First-principles data

Crystal  Space group  System  Theory  Remark  Mean outward relaxation of the nearest neighbours around the defect [Å]  Maximum displacement of a host atom from its unrelaxed position [Å]
Mg₃AgIn₁₂  P4/mmm, tetragonal  neutral indium vacancy (site 3 of 5), cell size N_atoms = 32  r²SCAN  -  -0.081  0.214
Co₃NiSi₂  Pmn2₁, orthorhombic  neutral cobalt antisite on the silicon site (next to 7 Co and 3 Ni), cell size N_atoms = 24  r²SCAN  -  0.014  0.058
InAl3P3As  R3m  neutral In-on-P antisite (next to 1 Al and 3 In), 32-atom cell  r²SCAN  -  0.170  0.391
CeCr₄Mn₃O₁₂  Im3̄, cubic  neutral manganese vacancy, cell size N_atoms = 40  GGA-PBEsol  not the ground state  0.181  0.209